First-principles data

| crystal | case | theory | remark | result |
|---|---|---|---|---|
| reaction Ru(CH2CHCHCH2)(PhEt)* → Ru(CH2CHCHCH2)* + PhEt* on Ru(10-11) | PhEt: ethylbenzene | harmonic transition-state theory on r2SCAN+rVV10//rev-vdW-DF2 | the same calculation in rev-vdW-DF2 missed its lab check on barriers; the barrier may be too low, as DFT didn't follow the whole path; the barrier may be far too high, as the path may not begin at the reactant's lowest pose | log10 of the forward rate constant in s⁻¹ at 200 °C 7.3; log10 of the forward rate constant in s⁻¹ at 300 °C 8.2; log10 of the forward rate constant in s⁻¹ at 400 °C 8.9; 300 °C reverse rate constant per site at unit coverages, log10(k/s⁻¹) 4.8; log10 γ at 300 °C, γ = reaction probability per gas-surface collision 0.0 |
| the reaction CCHCHC(O)CHC* → CCHC(O)CHCC* + H* on Mo(110) | - | harmonic transition-state theory on r2SCAN+rVV10//rev-vdW-DF2 | the same calculation in rev-vdW-DF2 missed its lab check on barriers | log10 of the forward rate constant in s⁻¹ at 200 °C 5.3; log10 of the forward rate constant in s⁻¹ at 300 °C 6.7; log10 of the forward rate constant in s⁻¹ at 400 °C 7.7; 300 °C reverse rate constant per site at unit coverages, log10(k/s⁻¹) 4.1 |